| Crystal | Case | Method | Remark | Initial-state In 1s binding-energy shift (relative to its element's mean in the defect-free film) [eV] | Initial-state In 1s binding-energy shift (relative to the same atom without the defect) [eV] |
|---|---|---|---|---|---|
| reduced-density amorphous InGaZnO₄ (ρ = 5.53 g cm⁻³) | In atom (bonded to 5 O; 2.81 Å from the defect) at interstitial H (charge -1; as a hydroxyl; nearest metals Ga at 2.4 Å, In at 2.8 Å, In at 2.8 Å, Ga at 2.9 Å and Zn at 2.9 Å) | DFT-r2SCAN | not checked against measurements; a learned potential made the glass; it may ionize in a larger cell; metals trap two of the electrons, and in HSE06 such forms are almost never as stable as charge +1; includes a lasting rearrangement of the glass; without the cell's charged background, about 0.2 eV higher per unit of positive charge; with the core hole its sign may differ | 0.14 | 0.17 |